Simulation summary

## Ga5Sn2 [C2/m]
r2SCAN meta-GGA results
Im ε_inter at ħω = 0.5 eV: 116
Im ε_inter at ħω = 0.75 eV: 85
Im ε_inter at ħω = 1 eV: 74
Im ε_inter at ħω = 1.25 eV: 56
Im ε_inter at ħω = 1.5 eV: 48
Im ε_inter at ħω = 2 eV: 34

## Sr2Pt4CuP3 [P-4m2]
r2SCAN meta-GGA results
Im ε_inter at ħω = 3 eV: 9.8
Im ε_inter at ħω = 5 eV: 5.7

## CaNi4As2 [R-3m]
r2SCAN meta-GGA results
Im ε_inter at ħω = 0.5 eV: 45
Im ε_inter at ħω = 0.75 eV: 38
Im ε_inter at ħω = 1 eV: 36
Im ε_inter at ħω = 1.25 eV: 21
Im ε_inter at ħω = 1.5 eV: 18
Im ε_inter at ħω = 2 eV: 13

## TiMoGaC [P-6m2]
r2SCAN meta-GGA results
Im ε_inter at ħω = 3 eV: 17
Im ε_inter at ħω = 5 eV: 13

## YAu2Zn9 [I41/amd]
r2SCAN meta-GGA results
Im ε_inter at ħω = 0.5 eV: 68
Im ε_inter at ħω = 0.75 eV: 64
Im ε_inter at ħω = 1 eV: 51
Im ε_inter at ħω = 1.25 eV: 45
Im ε_inter at ħω = 1.5 eV: 37
Im ε_inter at ħω = 2 eV: 29

## Pd12SnSb3 [P4/mmm]
r2SCAN meta-GGA results
Im ε_inter at ħω = 3 eV: 12
Im ε_inter at ħω = 5 eV: 6.9

## SrPdIn2 [Cmcm]
r2SCAN meta-GGA results
Im ε_inter at ħω = 3 eV: 12
Im ε_inter at ħω = 5 eV: 3.7

## TiAl [I41/amd]
r2SCAN meta-GGA results
Im ε_inter at ħω = 0.5 eV: 46
Im ε_inter at ħω = 0.75 eV: 42
Im ε_inter at ħω = 1 eV: 39
Im ε_inter at ħω = 1.25 eV: 30
Im ε_inter at ħω = 1.5 eV: 25
Im ε_inter at ħω = 2 eV: 22